DFT results

gaseous Se(OiPr)2, name: diisopropoxoselenium / ωB97M-V//ωB97X-D3(BJ) / Se 4p share of the orbital emptied by vertical ionization: 82 % / O 2p share of the orbital emptied by vertical ionization: 12 % / root-mean-square radius of the orbital emptied by vertical ionization: 1.6 Å